Simulation summary

Si–Si bond cleavage in the silicon cluster model SiH₃-SiH₃ by HF₂⁻ in aqueous solution, microsolvated by 4 extra waters, 1 mol/L etchant, associative route / LC-ωPBE-D3(BJ)/SMD//B3LYP-D4 (remark: this method missed its lab check; no saddle was found, so a constrained structure stands in for it) / free energy of the second transition state (Si–Si bond breaking) with respect to the isolated reactants at 25 °C 109.0 kJ mol⁻¹
Si–Ge bond cleavage in SiH₂(GeH₃)-GeH₃ (a cluster model of SiGe) by aqueous F⁻ in the presence of NH₄⁺, extra explicit H2O: 3, etchant: 1 mol/L, preassociated, mechanism: associative / ωB97M-V/C-PCM//B3LYP-D4 (remark: this method missed its lab check; no saddle was found, so a constrained structure stands in for it; in ωB97M-V/SMD it lies below a neighboring minimum, so is no barrier from that side) / ΔG(isolated reactants → transition state 2) for cleavage of the Si–Ge bond at 25 °C 69.8 kJ mol⁻¹
Si nitride Si-N bond cleavage by H₂PO₄⁻ (SiH(OH)₂-NHSiH₃ cluster, aqueous phase), microsolvated by 3 extra waters, 1 mol/L etchant, associative route / r²SCAN-D4/SMD//B3LYP-D4 (remark: this method missed its lab check; no saddle was found, so a constrained structure stands in for it; in ωB97M-V/SMD it lies below a neighboring minimum, so is no barrier from that side) / ΔG(isolated reactants → transition state 2) for cleavage of the Si–N bond at 25 °C -6.0 kJ mol⁻¹
wet-etch step in which H₃PO₄ in water breaks the Al-N bond of the AlN cluster model Al(OH)F(H₂O)-NHAl(OH)₂(H₂O), explicit solvation by 3 further H2O, 1 mol dm⁻³ etchant, mechanism in which the metal first coordinates the new ligand / ωB97M-V/SMD//B3LYP-D4 (remark: this method missed its lab check; no saddle was found, so a constrained structure stands in for it; includes the metal's uptake of water; the metal may hold too few waters; forms with a further bridge, which can be much lower, were left out) / ΔG(isolated reactants → transition state 2) for cleavage of the Al–N bond at 25 °C -5.4 kJ mol⁻¹
breaking of the Ge-H bond by aqueous NH₂O⁻ in germanium modeled as the cluster GeH₂(GeH₃)-H, microsolvated by 3 extra waters, 1 mol/L etchant, associative route / ωB97M-V/SMD//B3LYP-D4 (remark: this method missed its lab check; no saddle was found, so a constrained structure stands in for it) / ΔG(isolated reactants → transition state 2) for cleavage of the Ge–H bond at 25 °C 117.1 kJ mol⁻¹
the aqueous cleavage of the In-O bond of In(OH)2(H2O)-OZn(OH)(H2O)2 (a cluster model of an oxide of In, Ga, Zn or Sn, such as IGZO or ITO) by H2O2 (keeping its O-O bond), 3 further explicit waters, etchant at 1 mol/L, a path on which the metal first binds the new group / ωB97M-V/SMD//B3LYP-D4 (remark: this method missed its lab check; in ωB97M-V/SMD it lies below a neighboring minimum, so is no barrier from that side; includes the metal's uptake of water; the metal may hold too few waters; forms with a further bridge, which can be much lower, were left out) / Gibbs free energy of the second transition state (H transfer) relative to the separated reactants at 25 °C -10.5 kJ mol⁻¹
aqueous cleavage of the Si-O bond of Si(OH)3-OAs(OH)2 (a cluster model of arsenic-doped oxide) by HF with HCl, extra explicit H2O: 3, etchant: 1 mol/L, preassociated, mechanism: associative / r²SCAN-D4/SMD//B3LYP-D4 (remark: this method missed its lab check; in ωB97M-V/SMD it lies below a neighboring minimum, so is no barrier from that side) / Gibbs free energy of the second transition state (H transfer) relative to the separated reactants at 25 °C 26.8 kJ mol⁻¹ / relative Gibbs energy of the third transition state (hydrogen transfer, 25 °C, separated reactants = 0) 29.7 kJ mol⁻¹
splitting of the Si–N linkage of Si(NHSiH₃)F₂-NHSiH₃ (a molecular model of silicon nitride) by a pair of HF molecules in aqueous media, extra explicit H2O: 3, etchant: 1 mol/L, preassociated, mechanism: associative / LC-ωPBE-D3(BJ)/SMD//B3LYP-D4 (remark: this method missed its lab check; in ωB97M-V/SMD it lies below a neighboring minimum, so is no barrier from that side) / Gibbs free energy of the second transition state (H transfer) relative to the separated reactants at 25 °C 16.7 kJ mol⁻¹ / relative Gibbs energy of the third transition state (hydrogen transfer, 25 °C, separated reactants = 0) 11.7 kJ mol⁻¹ / G_rel (TS4, Si-O formation, 25 °C, zero at separated reactants) 21.9 kJ mol⁻¹
the aqueous cleavage of the Si-N bond of Si(CH2SiH3)(OH)2-NHSiH3 (a cluster model of SiCN) by H2F3⁻, 3 further explicit waters, etchant at 1 mol/L, associative path / ωB97M-V/C-PCM//B3LYP-D4 (remark: this method missed its lab check; in ωB97M-V/SMD it lies below a neighboring minimum, so is no barrier from that side) / ΔG(isolated reactants → transition state 2) for cleavage of the Si–N bond at 25 °C 10.3 kJ mol⁻¹
aqueous HF etching of the Hf–O bond of Hf(OH)₃-OZr(OH)₃ (cluster model of doped/mixed HfO₂), explicit solvation by 3 further H2O, 1 mol dm⁻³ etchant, mechanism in which the metal first coordinates the new ligand / ωB97M-V/C-PCM//B3LYP-D4 (remark: this method missed its lab check; includes the metal's uptake of water; the metal may hold too few waters; forms with a further bridge, which can be much lower, were left out) / ΔG(isolated reactants → transition state 2) for cleavage of the Hf–O bond at 25 °C -129.0 kJ mol⁻¹
In–As bond cleavage in InCl₂(H₂O)-AsH₂ (a cluster model of InAs) by OH⁻ in aqueous solution, microsolvated by 3 additional H2O, c(etchant) = 1 mol/L, bond hydrolysis / PBE0-D3(BJ)/SMD//B3LYP-D4 (remark: this method missed its lab check; in ωB97M-V/SMD it lies below a neighboring minimum, so is no barrier from that side; includes the metal's uptake of water; the metal may hold too few waters) / ΔG(isolated reactants → transition state 2) for cleavage of the In–As bond at 25 °C 25.1 kJ mol⁻¹
Si–Ge bond cleavage in Si(GeH₃)₂(OH)-GeH₃ (SiGe cluster model) by OH⁻ and N(CH₃)₄⁺ in aqueous solution, extra explicit H2O: 3, etchant: 1 mol/L, preassociated, mechanism: associative / LC-ωPBE-D3(BJ)/SMD//B3LYP-D4 (remark: this method missed its lab check; in ωB97M-V/SMD it lies below a neighboring minimum, so is no barrier from that side; the vibrations don't confirm a saddle) / ΔG(isolated reactants → transition state 2) for cleavage of the Si–Ge bond at 25 °C 12.3 kJ mol⁻¹
H₃PO₄-facilitated splitting of the Si–N linkage of Si(OH)₃-NHSi(NH₂)₃ (a molecular model of silicon nitride) by water in aqueous media, microsolvated by 3 extra waters, 1 mol/L etchant, associative route / r²SCAN-D4/SMD//B3LYP-D4 (remark: this method missed its lab check; in ωB97M-V/SMD it lies below a neighboring minimum, so is no barrier from that side) / Gibbs free energy of the second transition state (H transfer) relative to the separated reactants at 25 °C 22.6 kJ mol⁻¹
the aqueous cleavage of the Ge-O bond of Ge(OH)-OGeOH (a cluster model of GeO) by H3PO4, 3 further explicit waters, etchant at 1 mol/L, associative path / PBE0-D3(BJ)/SMD//B3LYP-D4 (remark: this method missed its lab check; in ωB97M-V/SMD it lies below a neighboring minimum, so is no barrier from that side) / Gibbs free energy of the second transition state (H transfer) relative to the separated reactants at 25 °C -27.2 kJ mol⁻¹
Si-Si bond breaking in SiH₂-Si by OH⁻/N(CH₃)₄⁺ in water, edge site, ten-atom Si cage with H termination, (100)-face cluster model, extra explicit H2O: 3, etchant: 1 mol/L, preassociated, mechanism: associative / PBE0-D3(BJ)/SMD//B3LYP-D4 (remark: this method missed its lab check; no saddle was found, so a constrained structure stands in for it) / free energy of the second transition state (Si–Si bond breaking) with respect to the isolated reactants at 25 °C 43.4 kJ mol⁻¹
aqueous cleavage of the Si-O bond of Si(OSiH3)2(O⁻)-OSiH3 (a cluster model of SiO2 in an alkali) by F⁻, microsolvated by 3 extra waters, 1 mol/L etchant, associative route / ωB97M-V/SMD//B3LYP-D4 (remark: this method missed its lab check; a structure keeps a stray imaginary mode; continuum solvation is poor at so high a charge) / Gibbs energy of the second transition state relative to the separated reactants, Si–O forms and Si–O breaks, 25 °C 75.2 kJ mol⁻¹
Ge–N bond cleavage in GeF₃-NHGe(OH)₃ (a cluster model of an oxidized germanium nitride surface) by HF₂⁻ in aqueous solution, microsolvated by 3 extra waters, 1 mol/L etchant, associative route / LC-ωPBE-D3(BJ)/SMD//B3LYP-D4 (remark: this method missed its lab check; in ωB97M-V/SMD it lies below a neighboring minimum, so is no barrier from that side) / Gibbs free energy of TS2 (3 H transfers) relative to the separated reactants at 25 °C -20.2 kJ mol⁻¹
aqueous reaction of HF with Si(NHSiH₃)₂(NH₂)–NHSiH₃ (a molecular model of silicon nitride) to cleave the Si–N linkage, microsolvated by 3 extra waters, 1 mol/L etchant, associative route / LC-ωPBE-D3(BJ)/SMD//B3LYP-D4 (remark: this method missed its lab check; in ωB97M-V/SMD it lies below a neighboring minimum, so is no barrier from that side) / Gibbs free energy of TS2 (2 H transfers) relative to the separated reactants at 25 °C 20.7 kJ mol⁻¹
Si–O bond breaking mediated by two HF in the SiO₂ model compound Si(OSiH₃)₃-OSiH₃ in water, extra explicit H2O: 3, etchant: 1 mol/L, preassociated, mechanism: associative / LC-ωPBE-D3(BJ)/SMD//B3LYP-D4 (remark: this method missed its lab check; in ωB97M-V/SMD it lies below a neighboring minimum, so is no barrier from that side) / Gibbs free energy of the second transition state (H transfer) relative to the separated reactants at 25 °C 55.8 kJ mol⁻¹
Si–H bond breaking in the silicon cluster model Si(SiH₃)F₂–H by the OH⁻ anion and N(CH₃)₄⁺ cation in aqueous solution, extra explicit H2O: 3, etchant: 1 mol/L, preassociated, mechanism: associative / LC-ωPBE-D3(BJ)/SMD//B3LYP-D4 (remark: this method missed its lab check; no saddle was found, so a constrained structure stands in for it; in ωB97M-V/SMD it lies below a neighboring minimum, so is no barrier from that side) / ΔG(isolated reactants → transition state 2) for cleavage of the Si–H bond at 25 °C 6.8 kJ mol⁻¹
reaction of aqueous OH⁻ with Si(SiH₃)₃-Cl (a cluster model of Si after halogen etching) that breaks the Si-Cl bond, microsolvated by 4 extra waters, 1 mol/L etchant, associative route / ωB97M-V/SMD//B3LYP-D4 (remark: this method missed its lab check; in ωB97M-V/SMD it lies below a neighboring minimum, so is no barrier from that side) / Gibbs free energy of TS2 (Si–Cl bond cleavage with 2 H transfers) relative to the separated reactants at 25 °C 10.3 kJ mol⁻¹
H₃PO₄-mediated Si–O bond hydrolysis in Si(OH)₃–OSi(OH)F₂ (SiO₂ cluster model) in water, microsolvated by 3 extra waters, 1 mol/L etchant, associative route / ωB97M-V/SMD//B3LYP-D4 (remark: this method missed its lab check) / Gibbs free energy of the second transition state (H transfer) relative to the separated reactants at 25 °C 72.1 kJ mol⁻¹ / G_rel of intermediate 2 (adduct, 25 °C, reference: reactants at infinite separation) 66.5 kJ mol⁻¹